Task: estimate the r2SCAN+rVV10 result for calcite-type GaBO3 (R-3c).
Answer: largest principal effective mass of holes 3.19 m_e, energy separation between the highest and second-highest valence bands at the VBM k-point 0.00 eV, smallest vertical gap to the next band up among states near the conduction band edge 2.07 eV and minimum VB1–VB2 splitting over states near the VBM 0.00 eV